According to PBE+D3(BJ), a sheet of antimony(III) selenide in Pnma (1 layer) has an E_f of -0.13 eV atom⁻¹.
According to PBEsol+D3, the SnSiO₄(010) surface in Cmmm (9.8 Å film) has an E_vac − E_VBM of 7.06 eV.
According to r²SCAN+rVV10, KRbAu₂ in Fm3̄m (remark: doubtful: it includes the strain energy of another functional's geometry) has an E_f of -0.24 eV atom⁻¹.
According to r2SCAN meta-GGA, the (11-20) surface of SnGeSi4 in P3m1 (6.1 Å film, hydrogen-capped) has a surface energy γ relative to the bulk crystal and gas-phase H₂ of 0.136 J/m2.
At the DFT (PBEsol) level, a (100) film of sodium zinc antimonide (about 11 Å thick, with In for the outermost Na) shows a DOS within ~0.2 eV of EF of 0.223 states/eV per atom.
According to DFT (PBEsol), a Ru_Co center (next to 4 Co, 4 Mo and 4 Rh) in TiMoRh₃Co₃ in P4mm (1 in 12) has a ΔE_sub of 0.16 eV.
At the r²SCAN+SOC level, the (100) surface of Ga3PBi2 in Imm2 (8.5 Å film) shows an E_vac − E_VBM of 4.40 eV.
At the MACE-MPA-0+D3(BJ) (machine-learned potential) level, Bi₃Sb₃SeS₂Te₆ in Cm shows a shear modulus (VRH average) of 18.28 GPa, a Young's modulus (Voigt–Reuss–Hill average) of 46.58 GPa, a maximum phonon frequency at Γ (simulation cell) of 203.6 cm-1 and an E_mix (ref. BiSbSeTe₂ and BiSbSTe₂, both R3m) of 1.879 meV atom⁻¹.